DFT results

1. cubic trisodium antimonate (Na$_3$SbO$_4$) [No. 218]: GGA-PBE theoretical bandgap energy 2.46 eV
2. monoclinic ordered In$_{0.5}$Sc$_{0.25}$Al$_{0.25}$N [No. 6]: PET-OMat-S (machine-learned potential) volume per atom 14.3 Å³ per atom
3. orthorhombic Cd$_3$PAs [No. 67]: GGA-PBE mass per unit volume 5.702 g/cm³, average nearest-neighbor distance ⟨d$_{NN}$⟩ 2.725 Å, unit cell dimension a 8.782 Å, b lattice parameter 9.188 Å, unit-cell parameter c 6.397 Å, mean first-shell distance ⟨R⟩ for the Cd site 2.865 Å
4. Mo4SSe7 [P3m1]: optB88-vdW theoretical bandgap energy 0.55 eV
5. orthorhombic ordered Zr$_{0.5}$Ti$_{0.5}$GeSi [No. 22]: r²SCAN density of states within about 0.2 eV of the Fermi energy 0.325 states/eV per atom
6. rhombohedral ordered LiTa$_{0.5}$Nb$_{0.5}$O$_3$ [No. 148]: GGA-PBE theoretical minimum direct energy gap 3.100 eV
7. WC-type VN [P-6m2], +1% uniaxial strain along [1-100]: RPBE mean Fermi velocity ⟨v$_F$⟩ 2.461 10⁵ m/s
8. orthorhombic NiPdGe$_2$ [No. 31]: GGA-PBEsol volume per atom 14.6 Å³ per atom